First-principles data

Task: estimate the hybrid DFT (HSE06) result for N on the Al site in wurtzite AlN (net charge -2, S = 1 spin state, roughly Cs-symmetric).
Answer: net spin magnetization summed over all Al sites 0.13 electrons and net spin magnetization summed over all N sites 1.87 electrons

Q: What does PBEsol on HSE06 geometries give for the C-vacancy pair (C_{Al}–V_{O}) in α-Al₂O₃ (charge state 0, total spin 1/2, approximate point group C1) (remark: this charge is never the stable one)?
A: The net spin magnetization summed over all Al sites is 0.08 electrons, the net spin magnetization summed over all C sites is 0.71 electrons and the net spin magnetization summed over all O sites is 0.21 electrons.

Q: What does hybrid DFT (HSE06) give for the Al-Zn pair (Al_{Si}–Zn_{Si}) in diamond cubic Si (No. 227) (net charge 0, electron spin 1/2, roughly Cs local symmetry) (remark: the cell is far too small for this state)?
A: The net spin magnetization summed over all Al sites is 0.01 electrons, the net spin magnetization summed over all Si sites is 0.90 electrons and the net spin magnetization summed over all Zn sites is 0.09 electrons.